Computed values

Within r2SCAN+D3(BJ), ordered Ga0.2Al0.8P0.8Sb0.2 (space group C2, no. 5) is found to have an average electron effective mass of 0.36 m0.
Within PBEsol, the (110) surface of FePt5Zn4 (space group P4/mmm, no. 123) (4.0 Å thick film) is found to have a workfunction of 5.0 eV.
Within r2SCAN+SOC, a neutral Zr antisite on the Ti site (Zr_Ti) in ScZrTiAl (space group P4/nmm, no. 129) (periodic cell with 32 atoms) is found to have a density of states N(E) averaged over approximately E_F ± 0.4 eV of 0.952 states/eV per atom.
Within r2SCAN+rVV10, a Bi substitutional on Si (Bi_Si) in FeSi2 (space group P4/mmm, no. 123) (1/16 substitution) is found to have a density of states N(E) averaged over approximately E_F ± 0.4 eV of 0.270 states/eV per atom, a spin polarization near the Fermi level of 24.72 %, a M_tot per cell of 3.11 μ_B and a max. atomic spin moment m_s of 1.028 μ_B.
Within mBEEF, the (110) surface of BaWN3 (space group C2/m) (14.9 Å film) is found to have a calculated band gap E_g of 1.4 eV.
A neutral Se vacancy defect (Vac_Se) (3-fold site) in a sheet of ScSe2 (periodic cell with 36 atoms) was studied in r²SCAN, where its E_vac − E_CBM equals 4.3 eV.
A Fe substitutional on Mn (Fe_Mn) in V2MoMn (space group P4/mmm, no. 123) (1/8 substitution) was studied in r2SCAN+rVV10, where its density of states N(E) averaged over approximately E_F ± 0.4 eV equals 0.568 states/eV per atom.
Sc2Ni2Si (space group C2/c, no. 15) was studied in r²SCAN, where its density of states N(E) averaged over approximately E_F ± 0.2 eV equals 0.594 states/eV per atom.